Simulation summary

Ca₂Ni₂O₅ (P4/mmm, no. 123), ε_biax = +3.6% in the (110) plane by HSEsol → strain energy per atom 26.98 meV per atom, average in-plane normal stress (+ tensile, − compressive) 10.81 GPa
ZrMn₆GaSi₅ (P6̄m2, no. 187) by optB88-vdW → net magnetization 0.77 μB/atom
W₂Mo₂SeTe₇ (Cm, no. 8), ε_biax = -1% in the (100) plane by r2SCAN+rVV10 → volume per atom 24.8 Å³/atom
Sr₂PtCu (P6₃/mmc, no. 194), ε_biax = -1.5% in the (0001) plane by r2SCAN+SOC → volume per atom 31.4 Å³/atom
SiSeS (P2/m, no. 10) by r2SCAN → volume per atom 19.2 Å³/atom
Cd₃Zn₅Se₄Te₄ (R3m, no. 160), under uniaxial strain of -1.5% in the [0001] direction by Stillinger-Weber (force field) → strain energy per atom 1.455 meV per atom, stress along the uniaxial loading direction (positive for tension) -1.129 GPa
Co₂AgSn₄ (R3̄m, no. 166) by LDA → formation energy -0.13 eV per atom
C₆H₆BFO₂ (P2₁/c, no. 14) by r2SCAN+D3(BJ) → computed energy gap 4.10 eV
Pb₉SnBi₂ (P4/mmm, no. 123) by PET-OMat-S (machine-learned potential) → formation energy 0.01 eV per atom
Cr₃Rh₁₃ (Amm2, no. 38), 4 GPa by mBEEF (remark: doubtful) → largest local spin magnetic moment μ_spin 2.604 μB
C₅H₅NO₃S (P2₁/c, no. 14) by LAK → computed energy gap 3.24 eV
V₂MnSn₅Si (C2, no. 5), ε_biax = +1.2% in the (001) plane by PBEsol (remark: doubtful) → volume per atom 18.4 Å³/atom
SrCd₃Au₄ (P3m1, no. 156) by r2SCAN → formation energy -0.33 eV per atom
Cd₂TeSO₈ (P4̄m2, no. 115), 1 GPa by HSE06 (remark: doubtful: the cell may not be fully relaxed) → computed energy gap 4.03 eV
FeN (I4/mmm, no. 139) by BEEF-vdW → v_t (polycrystal) 3.476 km s⁻¹, Debye temperature from elastic wave velocities 563.8 K
TiPt₂Se₅Te (P3m1, no. 156) by HSE06 → computed energy gap 0.00 eV
Ge₄RuP₄ (P1, no. 1), under uniaxial strain of -1.5% in the [100] direction by PBEsol → volume per atom 17.9 Å³/atom
Ba2Mg4CoPt (Pm) by PBEsol → computed energy gap 0.00 eV
Ta₂WVTe₈ (P3m1, no. 156) by rev-vdW-DF2 (remark: doubtful) → net magnetization 0.07 μB/atom
Ta₄B₃P (R3̄m, no. 166) by PET-MAD-S 1.6 (machine-learned potential) → stiffness matrix element C44 174.2 GPa, Hill-averaged Poisson ratio 0.231, polycrystalline P-wave velocity 5.741 km s⁻¹, v_t (polycrystal) 3.394 km s⁻¹, Debye temperature from elastic wave velocities 474.8 K
MgMnMo₂O₈ (P2, no. 3), (010) in-plane biaxial strain of +1%, no out-of-plane cell relaxation by PBEsol+U → largest local spin magnetic moment μ_spin 4.572 μB
InSe (C2/m, no. 12), ε_biax = -0.5% in the (100) plane by HSE06+D3 → cell parameter a 11.55 Å, cell parameter along the b axis 4.053 Å, unit-cell edge length c 5.083 Å, density 5.750 g cm⁻³, avg. NN distance r_NN 2.661 Å, shortest Se–neighbor distance in the first coordination shell 2.661 Å [observed: unstrained InSe (phase not stated): density = 5.55 g/cm³]
Ti₂InN (R3m, no. 160), ε_biax = -4.5% in the (112̄0) plane by r2SCAN → DOS near E_F (about ±0.2 eV) 0.489 states/eV per atom, ⟨v_F⟩ 3.111 10⁵ m/s, strain energy per atom 63.16 meV per atom, average in-plane normal stress (+ tensile, − compressive) -16.22 GPa
Sc₂BiSbO₈ (Cmmm, no. 65) by DD-r2SCANH → computed minimum vertical band gap 2.514 eV
Ca₃SeTe₂ (P3̄m1, no. 164) by M06-SX → volume per atom 30.6 Å³/atom
RaCaScPO₆ (F4̄3m, no. 216), with the lattice vectors of RaCaScSbO₆ by PBEsol (remark: doubtful) → hole eff. mass (directional harmonic avg.) 1.521 m_0
Pb₃ZnS₄ (R3̄m, no. 166) by r2SCAN → conduction-band effective mass 0.28 m_0
CS₂ (Pbcn, no. 60), 1.5 GPa by EV93 (remark: doubtful) → hole eff. mass (directional harmonic avg.) 1.028 m_0
HfVSnS₆ (Cm, no. 8) by rev-vdW-DF2 → net magnetization 0.11 μB/atom
CuS (P21/c), on the lattice of AuS by r2SCAN → DOS near E_F (about ±0.4 eV) 0.515 states/eV per atom
CoAg₆Al (P4/mmm, no. 123) by PBEsol → formation energy 0.12 eV per atom
Ti₃PbO (Cmcm, no. 63) by SevenNet-0 (machine-learned potential) (remark: doubtful: it relaxed to a cell whose proportions differ from the given one's by over 8%) → Voigt–Reuss–Hill shear modulus 36.11 GPa, VRH-averaged elastic modulus E 99.03 GPa, Hill-averaged Poisson ratio 0.371, polycrystalline P-wave velocity 4.738 km s⁻¹, v_t (polycrystal) 2.146 km s⁻¹, Debye temperature from elastic wave velocities 288.7 K